First-principles data

Crystal	Space group	System	Method	Remark	Result
Ag2HfO3	#161	-	r²SCAN	-	net moment 0.00 μB per atom
Ba2Nb5V3O11N	Amm2	-	r2SCAN, from the Fermi surface	-	mean plasma frequency 2.68 eV
MgHfZrN3	#12	-	r2SCAN, for the best-conducting or the mean polarisation	-	energy of the lowest plasmon for the best-conducting or the mean polarisation 2.06 eV
(102) Ba4AgHgGeAs surface	#123	-	r2SCAN+rVV10	-	surface energy 0.66 J/m²
SrCdO2	#59	-	HSE06	-	calculated band gap 2.90 eV
CaCu2Sn2Te4	I-4m2	-	r2SCAN+rVV10	-	density 5.97 g/cm³; energy above competing phases 51 meV/atom; cohesive energy 3.55 eV/atom
K2ZnTe2	#72	-	r2SCAN+rVV10 with the gap of HSE06, with independent particles	-	film's extinction coefficient k at 248 nm 1.40; film's refractive index n at 248 nm 3.15
GdAu3O6	C2/c	(001) surface	r²SCAN	-	surface energy 1.16 J/m²
Pt2MoO4	#15	-	r²SCAN	-	density 10.53 g/cm³; energy above competing phases 19 meV/atom; cohesive energy 5.36 eV/atom; states at Fermi level 0.14 per eV per atom
Cs6O	I4/mmm	-	r²SCAN	the magnetic order is undecided	largest atomic moment 0.02 μB; magnetisation 0.01 T; size of the spin polarisation at Fermi level 29 %
SmS2	#12	temperature: 300	r²SCAN	-	lattice thermal conductivity along c at 300 K by the Boltzmann equation in r2SCAN 6.81 W/(m K); rise in the lattice thermal conductivity in r2SCAN at 300 K with one isotope of each element 2.9 %
(11-22) Zr4MoGe3 surface	#162	-	r²SCAN	-	work function 3.81 eV
WMoSe4	#187	-	a fit to the RPA's screening (on r2SCAN's bands)	-	inverse range of the screening 1.34 Å⁻¹
HgBeTe2	I-42d	-	HSE06+D3	-	volume 26.5 Å³ per atom
(0001) Ca3FeN3 surface	#176	-	r²SCAN	-	surface energy 0.87 J/m²
CdZnSb2	P212121	-	r2SCAN+rVV10	-	density 6.61 g/cm³; energy above competing phases 21 meV/atom; cohesive energy 2.18 eV/atom
ScIrSi	#62	-	r²SCAN	-	density 9.23 g/cm³; energy above competing phases -116 meV/atom; cohesive energy 6.51 eV/atom; states at Fermi level 0.26 per eV per atom
FeCoNiCu	#47	-	GGA-PBEsol	-	phonon-limited resistivity at 300 K along the best direction 2.88 μΩ cm; mean spin polarisation of a current that phonons alone scatter 92 %; size of the mean spin polarisation of a current that phonons alone scatter 92 %; largest spin polarisation along any direction of a current that phonons alone scatter 95 %
Cu2MgGeTe4	I-42m	-	r²SCAN	-	shear modulus 22 GPa; Young's modulus 57 GPa
CuSiP	#160	-	HSE06	-	net moment 0.00 μB per atom
(010) YTe3 surface	#63	-	r2SCAN+rVV10	-	work function 4.98 eV
Ti4VN5	I4/m	-	r²SCAN	-	shear modulus 197 GPa; Young's modulus 481 GPa
BiSiTe3	#148	-	r2SCAN+rVV10	-	shear modulus 13 GPa; Young's modulus 34 GPa
Ba2MgNbO6	#225	-	r²SCAN	-	spin polarisation of the current, negative for the minority spin -100 %; lowest plasma frequency of any direction 1.83 eV; highest plasma frequency of any direction 1.83 eV; resistivity times mean free path 30.3 10⁻¹⁶ Ω m²; resistivity times mean free path, along the best axis 30.3 10⁻¹⁶ Ω m²; resistivity times mean free path, along the worst axis 30.3 10⁻¹⁶ Ω m²
MnFeCo4AlSi	P4/mmm	-	phonons alone in PBEsol, with the spins held in order, at 300 K	-	phonon-limited resistivity at 300 K 10.35 μΩ cm
NaCaLa2Rh4O12	#6	-	r²SCAN	-	energy of formation -1.95 eV per atom
Na2AlGeO3N	#31	-	a calculation of effective masses (r2SCAN on HSE06's structure, without spin-orbit coupling)	-	distance from the electrons' edge to the other spin's 0.00 eV; electrons' distance to the next band at their edge 3.05 eV; holes' least distance to the next band, among the states near their edge 0.00 eV; hole mass in the lightest direction 1.07 mₑ; hole mass in the heaviest direction 24.23 mₑ; distance from the holes' edge to the other spin's 0.00 eV
Pb5As2	#166	-	optB86b-vdW	-	energy of formation 0.03 eV per atom
LuCuO2	#194	temperature: 300	r2SCAN+U	-	lattice thermal conductivity in its best direction at 300 K by the Boltzmann equation in r2SCAN+U 23.96 W/(m K); mean lattice thermal conductivity with one isotope of each element at 300 K by the Boltzmann equation in r2SCAN+U 22.04 W/(m K); share of the heat-carrying phonons' scattering that is by four-phonon collisions at 300 K by the Boltzmann equation in r2SCAN+U 10.0 %; free path beyond which half of the heat is carried at 300 K by the Boltzmann equation in r2SCAN+U 176.7 nm; lattice thermal conductivity along a at 300 K by the Boltzmann equation in r2SCAN+U 20.64 W/(m K); lattice thermal conductivity along b at 300 K by the Boltzmann equation in r2SCAN+U 20.64 W/(m K)
Cs3In2BiAs2	#64	-	HSE06	-	calculated least direct gap 0.81 eV; calculated band gap with spin-orbit coupling 0.57 eV
SrSnTeO6	#149	-	HSE06	-	net moment 0.00 μB per atom
Cs4Te3S3	#4	-	r2SCAN+rVV10	-	volume 37.9 Å³ per atom